ωB97X-D3(BJ) predicts that gaseous GeCl(OH)3⁻ (doublet, anion of: chlorotrihydroxygermane) has a zero-point energy of 1.154 eV, an ω$_{min}$ (harmonic) of 100 cm^-1 and a maximum harmonic vibrational wavenumber of 3863 cm^-1.

ωB97X-D3(BJ) gives gaseous YMe (name: methylyttrium) a zero-point energy of 0.884 eV, an ω$_{min}$ (harmonic) of 310 cm^-1 and a maximum harmonic vibrational wavenumber of 3080 cm^-1.

ωB97X-D3(BJ) predicts that gaseous RuCl2⁺ (quartet, cation of: ruthenium dichloride) has a zero-point energy of 0.067 eV.

ωB97X-D3(BJ) gives gaseous MoO2Cl(OEt) (name: chloro(ethoxo)dioxomolybdenum) a zero-point energy of 2.158 eV.

ωB97X-D3(BJ) predicts that gaseous TeF3⁻ (singlet, anion of: tellurium trifluoride) has a zero-point energy of 0.129 eV.

ωB97X-D3(BJ) predicts that gaseous Mo(MeCp)(CO)2⁻ (singlet, anion of: dicarbonyl(methylcyclopentadienyl)molybdenum) has a zero-point energy of 3.534 eV.

ωB97X-D3(BJ) predicts that gaseous B(OiPr)2⁺ (singlet, cation of: diisopropoxoboron) has a zero-point energy of 5.510 eV.

ωB97X-D3(BJ) gives gaseous TaMe5⁺ (doublet, rearranged, cation of: pentamethyltantalum) a zero-point energy of 4.693 eV.

ωB97X-D3(BJ) gives gaseous GaH2(SMe)⁻ (doublet, anion of: dihydrido(methanethiolato)gallium) a zero-point energy of 1.380 eV, an ω$_{min}$ (harmonic) of 103 cm^-1 and a maximum harmonic vibrational wavenumber of 3122 cm^-1.

ωB97X-D3(BJ) gives gaseous IrCp(CNMe) (name: (cyclopentadienyl)(methyl isocyanide)iridium) (remark: a ground state's spin is unsure) a zero-point energy of 3.590 eV.

ωB97X-D3(BJ) gives gaseous TaClBr4 (name: tetrabromochlorotantalum) a zero-point energy of 0.133 eV, an ω$_{min}$ (harmonic) of 38 cm^-1 and a maximum harmonic vibrational wavenumber of 378 cm^-1.

ωB97X-D3(BJ) gives gaseous 2-C4F8⁺ (doublet, cation of: (E)-octafluoro-2-butene) a zero-point energy of 1.284 eV.